DFT results

We ran DFT (r2SCAN) on NiV (#221) and found that its electronic DOS in a window of about ±0.2 eV centered on the Fermi energy is 1.139 states/eV per atom, its Fermi-surface average of v_F is 2.936 10⁵ m/s, its spin polarization around the Fermi energy is 8.30 % and its largest local magnetic moment (spin contribution) is 1.591 μ_B.

When MgAgPdZn (#216) (fixed MgRhPdZn cell) is calculated with hybrid DFT (HSE06), the electronic DOS in a window of about ±0.2 eV centered on the Fermi energy is 0.257 states/eV per atom and the Fermi-surface average of v_F is 13.30 10⁵ m/s.